crystal	symmetry	case	theory	result
hafnium tantalum nitride (HfTaN$_3$)	R3c	(10-14) surface plane	r2SCAN	γ$_{surf}$ 1.91 J/m^2
Mo2Re3O2N8H5	Cm	-	HSE06	calculated bandgap 0.83 eV
Ti8Ga5N4	P-6m2	(0001) surface	PBEsol	γ$_{surf}$ 1.32 J/m^2
cesium sodium lithium antimonide (CsNaLiSb)	R-3m	-	r²SCAN+rVV10	net magnetic moment μ 0.00 μB per atom
TiSi4O10	I-4	-	HSE06	ΔH$_f$ -2.97 eV/atom
GaAl(BO$_3$)$_2$	R-3	-	r²SCANh	calculated E$_g$^dir 6.97 eV; calculated band gap with SOC 6.96 eV; ρ 4.36 g/cm3; ΔE vs. competing phases -1 meV per atom
magnesium tin oxide (MgSn$_3$O$_7$)	P-1	-	HSE06	net magnetic moment μ 0.00 μB per atom
lanthanum iridium carbide (LaIrC$_2$)	P4$_1$	-	HSE06	calculated bandgap 0.00 eV
Rb3InSb2	Ibam	-	r²SCAN+rVV10	shear modulus of elasticity 7 GPa; elastic modulus (E) 18 GPa
Sr-Rh compound Sr$_2$Rh$_3$	Cmce	-	r2SCAN	ΔH$_f$ -0.26 eV/atom
Na$_8$CdSb$_2$O$_{10}$	P-1	-	r2SCAN	shear modulus of elasticity 44 GPa; elastic modulus (E) 111 GPa
SrLaGaZrO$_6$	P2$_1$	Hf replacing Ga	the study of a defect in HSE06 (with r²SCAN's lattice and size correction)	E$_C$ − E$_D$ (HSE06) 0.55 eV; HSE06 acceptor ionisation energy of the defect, measured from the top of the valence band 6.07 eV; deepest defect level from the nearest band edge (HSE06) 0.55 eV